DFT results

Formula, Space group, Case, Method, Remark, Result, experiment
Fr6Te2SeS, P3, -, PBEsol+SOC, doubtful: it includes the strain energy of another functional's geometry, E_form -0.92 eV/atom, -
Ba2RhNbO6, Fm-3m, -, PET-OMAD-S (machine-learned potential), -, bulk modulus K 172 GPa, -
Sr3Ca3GeO8, C2/m, -, r²SCAN, -, direction-averaged optical dielectric constant 3.404; direction-averaged n(0) 1.845, -
IrSn2 intermetallic, "I4/mcm, No. 140", constrained to the CoSn2 lattice, r2SCAN+rVV10, -, electronic DOS in a window of about ±0.2 eV centered on the Fermi energy 0.271 states/eV per atom, -
SrCa2Ga intermetallic, "P4mm, No. 99", -, GGA-PBEsol, -, cell volume per atom 34.1 Å³/atom, -
ordered WTe0.25Se1.75, "Cm, No. 8", -, r2SCAN+rVV10, -, mean bond length at the Se site for 3-fold coordination 2.534 Å; mean bond length at the Te site for 3-fold coordination 2.705 Å, -
YAg4Ga intermetallic, "F-43m, No. 216", -, SCAN+rVV10, -, cell volume per atom 18.9 Å³/atom, -
WMoRhAl9 intermetallic, "P312, No. 149", -, GGA-PBEsol, -, cell volume per atom 14.9 Å³/atom, -
MgScCu4 intermetallic, "F-43m, No. 216", uniaxial strain ε = -2% along [111], r²SCAN, -, electronic DOS in a window of about ±0.2 eV centered on the Fermi energy 0.490 states/eV per atom; energy relative to the unstrained structure 3.480 meV atom⁻¹; σ_uniaxial (tensile > 0) -3.833 GPa, -
F6 Ge4 S1, "R3, No. 146", at p = 1.5 GPa, r2SCAN+D3(BJ), -, softest optical mode frequency at q = 0 (negative if unstable) 69.26 cm⁻¹, -
zirconium trialuminide, "Pm-3m, No. 221", at p = 12 GPa, GW (G0W0 from PBEsol), -, calculated band gap 0.00 eV, "ZrAl3 (tetragonal, I4/mmm) at ambient pressure: band gap = 0 eV (a metal, no gap)"
Na3 S2 Se2 Ta1, "Fmm2, No. 42", -, GGA-PBEsol, -, "directionally averaged hole effective mass (harmonic mean) 0.704 m0; GH 8.75 GPa; VRH Young's modulus 23.27 GPa; Poisson's ratio (Voigt–Reuss–Hill average) 0.330; speed of sound (longitudinal, polycrystalline) 2.901 km s⁻¹", -
AlB2-type niobium diboride, -, -, r²SCAN, -, (ρλ)_c 5.846 10⁻¹⁶ Ω m², -
zinc platinum arsenide (ZnPtAs), "F-43m, No. 216", -, r²SCAN, doubtful: two programs disagree under PBEsol, λ 1.245, -
scandium indium titanium selenide (Sc3In3TiSe8), "R-3m, No. 166", -, GGA-PBEsol, -, GH 28.18 GPa; VRH Young's modulus 68.51 GPa; elastic stiffness constant C11 85.77 GPa; elastic stiffness constant C12 21.60 GPa; elastic stiffness constant C13 20.73 GPa; elastic stiffness constant C33 66.11 GPa, -
hafnium gallium nitride (Hf2GaN), "R3m, No. 160", at p = 5 GPa, r²SCAN, -, electron-phonon resistivity at 300 K 21.7 micro-ohm cm, -